First-principles data

Q: What does GFN1-xTB (tight binding) give for Ge3C [P-4m2]?
A: The θD^el is 377.2 K.

Q: What does DFT-PBEsol give for CuAl3 [P4/mmm]?
A: The θD^el is 487.2 K.

Task: estimate the DFT (r2SCAN) result for TaIrNiAl [P4mm].
Answer: θD^el 397.6 K

Q: What does DFT-PBEsol give for TaNbMo2 [Fm-3m]?
A: The θD^el is 365.0 K.

Task: estimate the DFT-PBEsol result for 2H-zinc(II) sulfide.
Answer: θD^el 352.7 K
In the lab, ZnS (phase not stated) shows a Debye temperature of 336 K (from elastic constants extrapolated to 0 K).

Q: What does DFT-PBEsol give for Mo2CSi [P-6m2]?
A: The θD^el is 649.0 K.

Q: What does DFT-PBE give for B3N2P [I-4m2]?
A: The θD^el is 1439 K.

Q: What does DFT-PBEsol give for Ru2Cu [P-3m1]?
A: The θD^el is 460.5 K.

Task: estimate the DFT-PBEsol result for LuAu2 [I4/mmm].
Answer: θD^el 217.1 K

Q: What does PBE+D3 give for Ba3CdO4 [Pm-3m]?
A: The θD^el is 307.5 K.

Q: What does DFT (r2SCAN) give for MoRhAl2 [P4/mmm]?
A: The θD^el is 505.7 K.

Q: What does DFT-PBEsol give for HfSiC2 [P3m1]?
A: The θD^el is 414.1 K.